DFT results

- Mo₃TaN₄ [P3̄m1], (101̄0) surface plane, 4.9 Å film: PBEsol surface energy 1.52 J/m²
- orthorhombic Ni₂Ge, (010) surface plane, 3.8 Å film: PET-OMat-S (machine-learned potential) surface energy 1.52 J/m²
- Si₂CGe [P4̄m2], (100) surface plane, 12.2 Å film: optB88-vdW (remark: doubtful: it includes the strain energy of another functional's geometry) surface energy 0.76 J/m²
- AlGa₂NAs₂ [I4̄m2], (100) surface plane, 7.6 Å film: PBEsol+D3(BJ) (remark: doubtful: it includes the strain energy of another functional's geometry) surface energy 0.89 J/m²
- Mg2SnS3 [P-3m1], (10-10) surface, 13.1 Å film: PBEsol surface energy 0.78 J/m²
- Cd₂MgS₃ [Pmn2₁], (100) surface plane, 4.1 Å film: PET-MAD-S 1.6 (machine-learned potential) surface energy 0.45 J/m²
- Ga₃InSb₄ [R3m], (112̄0) surface plane, 4.5 Å film: PBE surface energy 0.31 J/m²
- WNb [Cmmm], (100) surface plane, 11.3 Å film: PET-OMAD-S (machine-learned potential) surface energy 3.32 J/m²
- zincblende GaP [F4̄3m], (110) surface plane, 7.7 Å film: PBE+D3(BJ) (remark: doubtful: it includes the strain energy of another functional's geometry) surface energy 1.05 J/m²; vs expt.: surface energy = 1.5 J/m² (single crystal, (110) face, indentation bend fracture)
- hcp Re, (112̄0) surface plane, 9.7 Å film: PBE surface energy 3.05 J/m²
- NbTaLi₂O₆ [Amm2], (010) surface plane, 9.8 Å film: PBEsol surface energy 0.22 J/m²
- Ag₃Au [P6₃/mmc], (0001) surface plane, 9.6 Å film: PBE surface energy 0.70 J/m²
- orthorhombic NiGe [Pnma], (100) surface plane, 10.8 Å film: PBEsol (remark: doubtful: it includes the strain energy of another functional's geometry) surface energy 2.04 J/m²
- FeSi-type SnRh, (001) surface plane, 5.1 Å film: rSCAN (remark: doubtful: it includes the strain energy of another functional's geometry) surface energy 1.00 J/m²
- O3-type CoNaO₂, (112̄0) surface plane, 8.7 Å film: r²SCAN+rVV10 surface energy 2.27 J/m²
- TiHfN₂ [P4/nmm], (100) surface plane, 9.4 Å film: PET-OMAD-S (machine-learned potential) surface energy 2.77 J/m²
- Al₂AgCo [P4/mmm], (110) surface plane, 8.0 Å film: PBEsol surface energy 1.60 J/m²
- CoB4 [Pnnm], (010) surface, 5.3 Å film: SevenNet-0 (machine-learned potential) surface energy 3.29 J/m²
- Pb₂SnSi₃Ge₆ [P31m], (101̄0) surface plane, 6.2 Å film: LDA (remark: doubtful: it includes the strain energy of another functional's geometry) surface energy 0.71 J/m²
- CoNiB2 [P21/m], (100) surface, 11.1 Å film: PBEsol surface energy 2.90 J/m²
- FeNiB2 [Pmn21], (010) surface, 10.2 Å film: MACE-MPA-0 (machine-learned potential) surface energy 2.28 J/m²
- ThNa₂F₆ [P6̄2m], (101̄0) surface plane, 20.7 Å film: r²SCAN+D4 (remark: doubtful: it includes the strain energy of another functional's geometry) surface energy 0.39 J/m²
- HfC [P6₃/mmc], (0001) surface plane, 9.3 Å film: PET-MAD-S 1.6 (machine-learned potential) surface energy 1.79 J/m²; vs expt.: HfC (phase not stated): mean surface energy = 1.825 J/m² (1773 K, multiphase equilibrium)
- CoPtSi2 [Pmc21], (010) surface, 11.8 Å film: LDA (remark: doubtful: it includes the strain energy of another functional's geometry) surface energy 2.59 J/m²